Simulation summary

1. cadmium tin selenide (Cd3SnSe4) in I-42m, #121, -2% uniaxial strain along [100]: mBEEF strain-induced change in total energy 0.804 meV atom⁻¹, applied uniaxial stress (σ > 0 for tension) -0.340 GPa
2. rubidium cadmium fluoride (Rb2CdF4) in I4/mmm, #139, +0.8% biaxial strain in the (001) plane: PBEsol V/N 19 Å³/atom